Computed values

According to HSE06+D3, TeAsCl (space group P6₃mc, hexagonal) (-1.2% [11̄00] uniaxial strain) has a lowest optical-branch frequency at the BZ center (negative for an imaginary mode) of 20.13 cm^-1. According to GAM, Zn₄SSe₂Te (space group P4̄m2, tetragonal) has a lowest optical-branch frequency at the BZ center (negative for an imaginary mode) of 54.48 cm^-1. At the r2SCAN level, Sr₄Sb₂O (space group I4mm, tetragonal) ((001) plane strained biaxially by +2.4%, remaining dimensions unchanged) shows a lowest optical-branch frequency at the BZ center (negative for an imaginary mode) of 50.52 cm^-1, an average high-frequency dielectric constant of 7.108 and a mean long-wavelength refractive index of 2.666. As measured, AgAlS2 (I-42d) has a refractive index of 2.3 (chalcopyrite). At the PBEsol level, chalcopyrite AgAlS₂ shows a lowest optical-branch frequency at the BZ center (negative for an imaginary mode) of 34.90 cm^-1, an average high-frequency dielectric constant of 6.144, a mean long-wavelength refractive index of 2.479 and a double refraction (n_e − n_o) of -0.070. According to r2SCAN, Ga₄GeAs₂Se (space group I4̄2m, tetragonal) has a lowest optical-branch frequency at the BZ center (negative for an imaginary mode) of 75.74 cm^-1. According to MACE-MPA-0 (machine-learned potential), Ta₃MoZn₂C₂ (space group P3m1, trigonal) has a lowest optical-branch frequency at the BZ center (negative for an imaginary mode) of 55.08 cm^-1. At the r2SCAN level, Cs2BaCl2Br2 (space group I4/mmm) (on the lattice of Cs2PbCl2Br2) shows a lowest optical-branch frequency at the BZ center (negative for an imaginary mode) of -44.38 cm^-1, an average high-frequency dielectric constant of 2.583, a mean long-wavelength refractive index of 1.607 and a double refraction (n_e − n_o) of 0.030. According to PBEsol, RhZnSn (space group F-43m) has a lowest optical-branch frequency at the BZ center (negative for an imaginary mode) of 152.2 cm^-1, an electron-phonon mass enhancement parameter λ of 0.543 and a mean free path of electrons at 300 K of 7.482 nm. According to HSE06, B2 RuSi (+1.12% shear deformation between [110] and [001]) has a lowest optical-branch frequency at the BZ center (negative for an imaginary mode) of 214.6 cm^-1. According to HSE06, PdSiGe (space group Pmn2₁, orthorhombic) has a lowest optical-branch frequency at the BZ center (negative for an imaginary mode) of 55.24 cm^-1. At the HSE12s level, SrSnP (space group P4/nmm, tetragonal) shows a lowest optical-branch frequency at the BZ center (negative for an imaginary mode) of 54.75 cm^-1. According to r2SCAN, RbLi₂AsBr₆ (space group R3̄, rhombohedral) has a lowest optical-branch frequency at the BZ center (negative for an imaginary mode) of 41.97 cm^-1, an average high-frequency dielectric constant of 3.306, a mean long-wavelength refractive index of 1.818 and a double refraction (n_e − n_o) of -0.243.